According to HSE06 ΔSCF on r2SCAN+rVV10 geometries, a Si atom (bonded to H and 3 N, and to O of the surface) of intact adsorbed SiH(NMe2)3 on bare ($\bar{1}$11) surface of monoclinic ZrO$_{2}$ (coverage 0.75 × 10¹⁴ cm⁻²) (remark: its lab check passed, but had no case like this) has a Si 2p3/2 core ionization energy (relative to the vacuum level of the surface with no adsorbate, calibrated using one experimental peak) of 106.02 eV.
According to r2SCAN ΔSCF on r2SCAN+rVV10 geometries, a Si atom (bonded to 3 H and N, and to 2 Mo of the surface) of intact adsorbed SiH3(NMe2) on adsorbate-free Mo(110) (coverage 0.89 × 10¹⁴ cm⁻²) (remark: its lab check passed, but had no case like this; at best metastable, as a reacted form is lower) has a Si 2p3/2 core-level binding energy relative to E$_{F}$ (calibrated against one experimental peak) of 100.33 eV.
At the PBEsol ΔSCF on r2SCAN+rVV10 geometries level, a surface Si atom (bonded to O and 2 Si, and to O of the adsorbate; 1.5 Å below the adsorbate-free surface's top heavy atom) beside reacted SO2 (inserted into a surface Si-Si bond) on Si(100)-2×1 surface saturated with H–Si–Si–OH dimers, all oriented the same way within a row (coverage 0.85 × 10¹⁴ cm⁻²) (remark: its lab check passed, but had no case like this; the surface is metastable, as it has a lower form; other products may be lower) shows a Si 2p3/2 core ionization energy (relative to the vacuum level of the surface with no adsorbate, calibrated using one experimental peak) of 105.29 eV and a Si 2p3/2 CLS relative to the substrate component of 1.58 eV.